Calculated properties

Crystal  Symmetry  Functional  Result  measured
LaSBr  #14  r²SCAN+D4  density ρ 4.68 g/cm3; signed distance to the hull of all other phases (positive above) -9 meV per atom  LaSBr (CeSI type, orthorhombic, Pbca): density = 4.72 g/cm³ (X-ray density)
CaSn2F6  #72  DFT-PBE  density ρ 3.86 g/cm3; signed distance to the hull of all other phases (positive above) 14 meV per atom; cohesive energy 4.49 eV per atom  -